Simulation summary

Q: What does PBE0-D3(BJ)/SMD//B3LYP-D4 give for the reaction of Hf(OH)3(NHHf(OH)3) with HF in water to yield Hf(OH)3(NH2) and HfF(OH)3 (un-ionized molecules at 1 M in pure water, without explicit solvation) (remark: checked against only a few measurements; the continuum hydrates HF too weakly)?
A: The ΔG at 25 °C is -107.6 kJ mol⁻¹.